Calculated properties

SrSnS2 (100) surface in Pmn21, No. 31, film thickness 8.3 Å by HLE17 → electron affinity χ 3.61 eV
Nb6FeSn2 in P31m, No. 157, cadmium at the tin position (Cd_Sn), site fraction 1/6 by r2SCAN meta-GGA → substitutional energy 1.44 eV
AuAg3 (001) surface in Cmcm, No. 63, film thickness 7.1 Å by BLYP (remark: doubtful: the k-mesh, or the interpolation on it, may be too coarse) → near-Fermi-level density of states (DOS, window half-width ≈ 0.2 eV) 0.519 states/eV per atom
BaPt4In6 in P-6m2, No. 187, neutral indium-on-platinum antisite defect (In_Pt) (8-fold site), 33-atom supercell, elemental reference states by SOGGA (remark: doubtful: it includes the strain energy of another functional's geometry) → energy of formation 0.75 eV
V4GeSiN2 in P-6m2, No. 187, neutral helium in an interstitial position (He_i), 32-atom supercell, elemental reference states by GGA-PBEsol → energy of formation 4.59 eV
Ba2Ag4SnGe3 in P-4m2, No. 115, neutral germanium vacancy (V_Ge) (5-fold site), 30-atom supercell, elemental reference states by r2SCAN meta-GGA (remark: doubtful) → energy of formation 1.02 eV
Ta2Pt9Ag in P4/mmm, No. 123 by GGA-PBEsol → near-Fermi-level density of states (DOS, window half-width ≈ 0.4 eV) 0.427 states/eV per atom
In2PSb in P1, No. 1 by optB88-vdW → theoretical electronic gap between occupied and empty levels 0.122 eV
Ir6Zn5Ge in Cmmm by GGA-PBEsol → lowest optical phonon frequency at Γ (imaginary shown as negative) 57.78 cm-1
CaPt6B2 (10-11) surface in P6/mmm, No. 191, film thickness 10.8 Å by HSE06 hybrid DFT → work function Φ 5.04 eV
Zr3AlCN in P-3m1, No. 164, tantalum at the zirconium position (Ta_Zr) (next to 3 C), site fraction 1/18 by optB88-vdW → near-Fermi-level density of states (DOS, window half-width ≈ 0.4 eV) 0.389 states/eV per atom
La2AuGe in Fm-3m, No. 225 by r2SCAN meta-GGA → volume per atom 26.9 A^3/atom